Computed values

- CsK3LaBi3S8 (space group R32, #155): r2SCAN meta-GGA crystal density 4.51 g/cm3, decomposition energy (negative if stable) 21 meV/atom, cohesion energy 3.57 eV atom⁻¹
- intermetallic CoNi2Ga3 (space group P-3m1, #164), no spin: r2SCAN meta-GGA crystal density 9.04 g/cm3, cohesion energy 4.03 eV atom⁻¹, electronic density of states at the Fermi level N(EF) 0.743 per eV per atom
- calcium silver oxide CaAg6O8 (space group Fm-3m, #225): r2SCAN meta-GGA average volume per atom 16 Å3/atom
- zinc beryllium sulfide Zn3BeS4 (space group I-42m, #121): r2SCAN+rVV10 magnetic moment per atom 0.0 μB/atom
- Bi14O20(SO4) (space group Cm, #8): HSE06 hybrid DFT average volume per atom 17 Å3/atom
- α-Fe2O3 (space group R-3c): r2SCANh theoretical E_gap 2.9 eV; vs lab value: band gap = 2.2 eV (hematite, direct)
- intermetallic CoNi7 (space group Fm-3m, #225), (331)-oriented surface: r2SCAN meta-GGA γ_surf 2.5 J m-2
- hafnium sulfide Hf2S3 (space group Fddd, #70): r2SCAN meta-GGA crystal density 7.62 g/cm3, decomposition energy (negative if stable) 9 meV/atom, cohesion energy 6.07 eV atom⁻¹, electronic density of states at the Fermi level N(EF) 0.39 per eV per atom
- cesium sodium lutetium telluride CsNaLu2Te4 (space group R-3m, #166): r2SCAN+rVV10 bulk elastic modulus 34 GPa
- copper vanadium oxide CuVO4 (space group Imma, #74): r2SCAN+U average volume per atom 11 Å3/atom
- Ti4GeSi7 (space group I2_12_12_1, #24), (211)-oriented surface: r2SCAN meta-GGA γ_surf 1.9 J m-2
- NaTi2Ta4Bi2 (space group I4/mmm): r2SCAN meta-GGA G-modulus 30 GPa, tensile modulus 79 GPa